DFT results

Cs2PoO3 [P321] | r2SCAN | formation energy: -1.4 eV per atom
Zn₂EuBaSi₂ [P3̄m1, trigonal] | r2SCAN | formation energy: -0.5 eV per atom